| crystal | symmetry | case | functional | remark | result |
|---|---|---|---|---|---|
| the gas-phase abstraction Pt(MeCp)(CH3)3 + H → Pt(cyclo[C(CH2)CHCHCHCH])(CH3)3 + H2 | - | - | ωB97X-D3(BJ) | - | Hirshfeld charge on the Pt in the first product 0.49 e; H-H distance (new bond in the second product) 0.76 Å; H-H Mayer bond order (new bond in the second product) 1.00 |
| α-Al2O3 | R-3c | interstitial N, charge 0, spin 1/2, about C1 symmetry, nucleus: Al with 5 O at 1.80 to 2.00 Å and 1 N at 2.04 Å, 2.04 Å from the atom with the most spin | DD-PBE0 on HSE06 geometries | - | quadrupole coupling eQVzz/h of ²⁷Al -3.73 MHz; net spin on the atom (in its Voronoi cell) 0.029 electrons |
| α-cristobalite SiO2(101) with 4.9 single silanols per nm² | - | reaction O-Hf(NEtMe)3* + H2 → O-HfH(NEtMe)2* + HNEtMe (co-reactant's ligand exchange; following O-H* + Hf(NEtMe)4 → O-Hf(NEtMe)3* + HNEtMe; the grafted Hf is bonded to one O and one OH of the surface), 1.63 nm² cell | transition-state theory on ωB97M-V//r²SCAN+rVV10 | r2SCAN+rVV10 missed its lab check on barriers; a lower path may exist; the products lie above the transition state | log10 of the rate of crossing the barrier in s⁻¹ (from the gas at 1 Torr, per free site, 100 °C) -11.4; log10 of the rate of crossing the barrier in s⁻¹ (from the gas at 1 Torr, per free site, 200 °C) -8.2; log10 of the rate of crossing the barrier in s⁻¹ (from the gas at 1 Torr, per free site, 300 °C) -6.2; log10 of the rate of crossing the barrier in s⁻¹ (from the gas at 1 Torr, per free site, 400 °C) -4.7 |
| tungsten at the Σ13 (31-40)[0001] symmetric tilt boundary of hexagonal close-packed Ru | - | one impurity atom per 0.83 nm² | DFT-PBEsol | only its sign in r2SCAN was checked against measurements | Rice-Wang change in the work of separation per solute atom (negative if embrittling) (solute at its most stable site on either fracture surface) -0.06 eV |
| amorphous carbon hydrogenated to 36 at.% H (model composition C96H54) | - | one triplet O2 molecule, at the diffusion bottleneck of one model cell, within a ring of 23 carbon atoms, centred 1.54 Å from the nearest atom of the undistorted glass, with a closest contact of 2.02 Å between O and H | PBE0-D3(BJ) on r²SCAN+rVV10 geometries | not checked against measurements; the glass is a bond-switching model; the search can miss sites where the gas takes an electron or reacts; the top is approximate, as no saddle converged | barrier to permeation (highest point of the easiest path through the glass, relative to the free gas) 1.54 eV; barrier to diffusion (highest point of the easiest path through the glass, relative to the lowest site) 1.28 eV |
| gaseous Se(NHMe) | - | name: (methylamido)selenium | ωB97M-V//ωB97X-D3(BJ) | not checked against measurements | adiabatic ionization energy 8.10 eV |
| substitutional O on one Al site 1.1 Å below the Al-terminated Al3Ti(110) surface | - | oxygen relaxes away from the ideal site | r²SCAN+rVV10 on rescaled rev-vdW-DF2 geometries | the same calculation in rev-vdW-DF2 missed its lab check on pure metals; metastable, as a structure with a displaced host atom lies lower | substitution energy (O taken from gaseous H2O minus H2, Al returned to solid Al) 0.38 eV; segregation energy (from the like site 4.0 Å deep, negative if this site is favored) -0.56 eV |
| gas-phase dissociative electron attachment e⁻ + Si(nPr)(OMe) → Si(OMe)⁻ + nPr | - | - | B2GP-PLYP-D3(BJ)//ωB97X-D3(BJ) | not checked against measurements | thermochemical threshold energy at 0 K 2.51 eV |
| In-Ga-Zn oxide (amorphous, 2:1:2 metal atomic ratio) | - | Zn atom (neighbours O at 1.97, 1.97 and 2.13 Å; nearest metal Ga at 2.84 Å; 1.9 Å from the defect) with the most spin in its sphere at an O vacancy (charge +1; the missing O was bonded to 2 In, 1 Ga and 1 Zn; nearest metals Zn at 1.9 Å, In at 2.2 Å, Ga at 2.4 Å, In at 2.6 Å and Zn at 3.1 Å) | DFT-r2SCAN | a learned potential made the glass; it may ionize in a larger cell; this form is never the stable one in HSE06 | net s spin on the atom (in its PAW sphere) 0.087 electrons; net p spin on the atom (in its PAW sphere) 0.044 electrons; net d spin on the atom (in its PAW sphere) -0.003 electrons |
| amorphous In-Ga-Zn oxide (In:Ga:Zn = 4:1:1) | - | O atom (bonded to 3 In and 1 Ga at 1.88 to 2.58 Å), defect-free, quenched sample 3 | DFT-r2SCAN | such values missed their lab check; a learned potential made the glass | quadrupole coupling C_Q of ¹⁷O -3.59 MHz; field-gradient asymmetry η 0.38 |
| hexagonal boron nitride | - | Cr_B | r²SCAN+rVV10 with HSE06 band edges | this method missed its lab check | highest stable charge 1 e |
| individual Mg atom on free-standing graphene with a pore-6 defect (six atoms of one ring removed), its 6 edge atoms each decorated with a single F | - | - | rev-vdW-DF2 on r²SCAN+rVV10 geometries | not checked against measurements; a trap on the path costs more to leave | barrier to pass through the sheet from where it lands 0.04 eV |
| amorphous InGaZnO4 of low density (4.75 g/cm³) | - | Zn atom (bonded to 4 O at 1.90 to 2.09 Å), defect-free, quenched sample 2 | r²SCAN with semicore states | such values missed their lab check; a learned potential made the glass | quadrupole coupling C_Q of ⁶⁷Zn 23.3 MHz |
| reaction CoCp(CO)2* → Co(cyclo[CCHCHCHCH])(CO)2* + H* on Al/Co-terminated CoAl(110) | - | - | RPBE//rev-vdW-DF2 | it probably has a faster way to split | energy of the transition state relative to the gas-phase reactant -0.66 eV |
| H-free amorphous silicon oxycarbide with 9 at.% C (Si42C10O64 model) | - | one H2O molecule, lowest-energy interstitial site of one cell, centre 2.29 Å from the nearest pristine host atom, shortest contact with the host O···Si 1.96 Å | PBE0-D3(BJ) on r²SCAN+rVV10 geometries | not checked against measurements; the glass is a bond-switching model; for the intact gas, which may also react with the glass | solution energy (from the free gas, negative if bound) -0.75 eV |
| monoclinic hafnium(IV) oxide | - | Mg_Hf–N_O, charge +2, spin 1/2, on the O site with 3 Hf at a mean 2.08 Å, about C1 symmetry, nucleus: Hf with 7 O at 2.04 to 2.25 Å, 3.06 Å from the atom with the most spin | PBEsol on HSE06 geometries | the isotropic part lacks core polarization | isotropic ¹⁷⁷Hf hyperfine coupling a 28.1 MHz; axial ¹⁷⁷Hf hyperfine coupling b (A∥ = a + 2b) 3.57 MHz |
| reaction Ir(C2H4)2Cp(g) + 5/4 (CH3)3CNH2(g) → Ir(s) + 51/8 C2H4(g) + 5/4 HCN(g) | - | - | CCSD(T) with measured sublimation enthalpies | - | reaction enthalpy at 298 K 4.51 eV |
| gas-phase oxidative addition Ru(tmm)(CO)2 + SiH2Cl2 → Ru(SiH2Cl)(tmm)Cl(CO)2 | - | tmm: trimethylenemethane | ωB97X-D3(BJ) | - | reaction entropy at 298 K and 1 bar -184.2 J/(mol K); zero-point contribution to the reaction enthalpy 7.0 kJ/mol |
| 3-layer stack of InSe in AbbA BaaB AbbA stacking | - | stacking listed bottom to top, anions in uppercase | DFT (LDA) | not checked against measurements | mean electrostatic potential at layer 2's atoms minus layer 1's (from the bottom) 15.9 mV; mean electrostatic potential at layer 3's atoms minus layer 2's (from the bottom) -15.8 mV |
| cubic yttrium aluminum carbide Y3AlC | Pm-3m | cell and coordinates from the r²SCAN meta-GGA | PBEsol + Boltzmann transport with a constant relaxation time | the same calculation in r2SCAN missed its lab check on Hall coefficients for a constant mean free path; its Fermi surface is small, so slight doping could change this greatly | ordinary weak-field Hall coefficient at 295 K (negative if electron-like) -315 ×10⁻¹⁰ m³/C |
| the gas-phase reaction SnH3(NEtMe) → SnH2(NEtMe) + H | - | - | a collision-limit estimate on PBE0-D3(BJ) | not checked against measurements | log10 of an upper bound on the high-pressure rate constant in s⁻¹ (200 °C) -14.3; log10 of an upper bound on the high-pressure rate constant in s⁻¹ (300 °C) -8.9; log10 of an upper bound on the high-pressure rate constant in s⁻¹ (400 °C) -5.1 |
| Hf(NH2)Br(ads) → Hf(NH)Br(ads) + H(ads) on HfN(100) with mixed Hf/N termination | - | - | harmonic transition-state theory on RPBE//rev-vdW-DF2 | the program warned about an electronic state; the barrier may be too low, as DFT didn't follow the whole path | log10 of the forward rate constant in s⁻¹ (200 °C) 5.6; log10 of the forward rate constant in s⁻¹ (300 °C) 6.9; log10 of the forward rate constant in s⁻¹ (400 °C) 7.8; log10 of the backward rate constant in s⁻¹ (300 °C, per site at unit coverages) 1.5 |
| monoclinic ZrO2 | P21/c | Si on Zr's site next to interstitial H, charge -1, atom: Si with 1 H at 1.40 Å and 3 O at 1.63 to 1.66 Å, part of the defect | HSE06 ΔSCF on r²SCAN geometries | such values missed their lab check; the frozen core may make Si's shifts 10 to 20% too large | core-level Si 2p binding-energy shift (relative to Si on Zr's site at charge 0) -1.63 eV |
| clean Si(001)-(2×1) with rebonded SB steps | - | reaction Ge2H6(g) → Ge2H5* + H* (dissociative adsorption) at two neighbouring rebonded atoms at a step's foot (bare Si and bare Si), periodic surface cell, 4.73 nm² | r²SCAN+rVV10 | this method missed its lab check on barriers; the steps were kept buckled, though a level form with spins is lower in some methods | transition-state energy (relative to the separated reactants) -0.62 eV |
| single gas-phase pair of neutral S and Tl atoms | - | lowest electronic state found, unrestricted calculation | scalar-relativistic r²SCAN | - | expectation value of S² (2.2 Å apart) 0.76 |
| gaseous IrF3(OH) | - | name: trifluoro(hydroxo)iridium | ωB97X-D3(BJ) | - | highest Hirshfeld spin population on one F atom 0.22; Hirshfeld spin population on the hydroxo ligand 0.33 |
| product complex of the gas-phase ligand exchange Sc(N(CH3)2)3 + AlH3 → ScH(N(CH3)2)2 + AlH2(N(CH3)2) | - | 2S+1 = 1 | ωB97X-D3(BJ) | - | entropy at 298 K and 1 bar relative to the separated reactants -171.5 J/(mol K); N-Al distance (additional bond between the two reactants) 1.94 Å; N-Al Mayer bond order (additional bond between the two reactants) 0.64; total Hirshfeld charge on the first reactant's atoms 0.26 e |
| gas-phase reaction Sn(iPr)4 → Sn(iPr)3 + iPr | - | - | a collision-limit estimate on ωB97M-V//PBE0-D3(BJ) | not checked against measurements | log10 of an upper bound on the high-pressure rate constant in s⁻¹ (200 °C) -7.6; log10 of an upper bound on the high-pressure rate constant in s⁻¹ (300 °C) -2.7; log10 of an upper bound on the high-pressure rate constant in s⁻¹ (400 °C) 0.8 |
| polar o-HfO2 co-doped with cation-site Y (12.5%) and anion-site F (6.25%) | - | σ = 0, single SQS configuration, Hf28Y4O60F4 | DFT-r2SCAN | not checked against measurements | lattice constant a 5.274 Å; lattice constant b 5.076 Å; lattice constant c 5.116 Å |
| B11 TiCu | - | cell and coordinates from the r²SCAN meta-GGA | r²SCAN + Boltzmann transport with a constant relaxation time | this method missed its lab check on Hall coefficients for a constant mean free path; a component's sign depends on the scattering that is assumed | ordinary weak-field Hall coefficient at 295 K (negative if electron-like) (field along a) -0.319 ×10⁻¹⁰ m³/C; ordinary weak-field Hall coefficient at 295 K (negative if electron-like) (field along c) 0.708 ×10⁻¹⁰ m³/C; ordinary weak-field Hall coefficient at 295 K (negative if electron-like) (averaged over directions) 0.023 ×10⁻¹⁰ m³/C |
| the gas-phase ligand exchange Si(OCH3)4 + SiH2Cl2 → SiCl(OCH3)3 + SiH2ClOCH3 | - | - | ωB97X-D3(BJ) | - | activation entropy at 298 K and 1 bar (from separated reactants, singlet path) -207.0 J/(mol K); zero-point contribution to the activation enthalpy (from separated reactants, singlet path) 7.9 kJ/mol |
| clean Si(001)-(2×1) with a single subsurface Sn dopant atom just under the site | - | reaction SiH3CH3(g) → SiH2CH3* + H* (dissociative adsorption) at the two atoms of one dimer (bare Si and bare Si), periodic surface cell, 2.36 nm² | r²SCAN+rVV10 | - | Si-Si distance at the transition state (a bond that the reaction forms) 2.79 Å; H-Si distance at the transition state (a bond that the reaction forms) 1.58 Å; Si-H distance at the transition state (a bond that the reaction breaks) 1.76 Å; lower bound on the transition state's imaginary frequency 160 cm-1 |